According to rev-vdW-DF2, Hg3(SO4)S2 (space group R3m) has a volume of 27.8 Å³/atom.
According to r2SCAN+rVV10, Sr2ZnN2 (space group I4/mmm, tetragonal) has a holes' distance to the next band at their edge of 0.00 eV, an electrons' least distance to the next band, among the states near their edge of 1.31 eV, a holes' least distance to the next band, among the states near their edge of 0.00 eV and a limited density-of-states mass of the electrons of 0.51 mₑ.
According to r2SCAN meta-GGA, Mg4HgIn (space group Pmmm, orthorhombic) has a density of 5.26 g/cm³, a cohesive energy of 1.74 eV/atom and a states at Fermi level of 0.325 per eV per atom.
According to Boltzmann equation in PET-MAD (on a structure that the potential relaxed and DFT didn't), Rb4CdP2 (space group R-3m, rhombohedral) (temperature: 300) has a mean lattice thermal conductivity at 300 K by the Boltzmann equation in a learned potential of 0.90 W/(m K), a lattice thermal conductivity in its best direction at 300 K by the Boltzmann equation in a learned potential of 0.90 W/(m K), a lattice thermal conductivity in its worst direction at 300 K by the Boltzmann equation in a learned potential of 0.80 W/(m K), a ratio of the best direction's lattice thermal conductivity to the worst's at 300 K by the Boltzmann equation in a learned potential of 1.12, a mean lattice thermal conductivity with one isotope of each element at 300 K by the Boltzmann equation in a learned potential of 0.90 W/(m K) and a mean width of the phonons, as a share of their frequency, at 300 K by the Boltzmann equation in a learned potential of 4.4 %.
According to r2SCAN+rVV10, LiAs3O4Cl2 (space group P1, triclinic) has a change of the mean refractive index with pressure of 32.69 10⁻³ per GPa, a largest stress-optic coefficient of 24.33 per TPa, a largest acousto-optic figure of merit for longitudinal sound of 61.3 10⁻¹⁵ s³/kg and a largest Brillouin figure n⁷p²/ρv of 1524.1 10⁻⁹ m² s/kg.
At the r2SCAN meta-GGA level, Ti3B4N (space group R-3m) shows a volume of 8.8 Å³/atom.
According to r2SCAN meta-GGA, lithium tetrafluoroborate (LiBF4) (space group P3121, trigonal) has a net moment of 0.00 μB/atom.
According to r2SCAN meta-GGA, KTlAl2Te4 (space group I-4, tetragonal) has a net moment of 0.00 μB/atom.